Simulation summary

Within HSE06, a N$_\text{P}$ center in ordered In$_{0.25}$Al$_{0.75}$P (P$\bar{4}$3m, #215) (an ordered alloy) is found to have an only stable charge of 0.00 e. An Ar$_\text{i}$ center in aluminum antimonide AlSb (F$\bar{4}$3m, #216) was studied in r2SCAN+rVV10 with HSE06 band edges (remark: a lower state may be missing), where its only stable charge equals 0.00 e. Within r2SCAN with HSE06 band edges, As on P's site in InAlP2 (P-4m2) is found to have an only stable charge of 0.00 e. Substitutional Er on the In site in InSb was studied in r2SCAN+rVV10 with HSE06 band edges (remark: this method missed its lab check), where its only stable charge equals 0.00 e.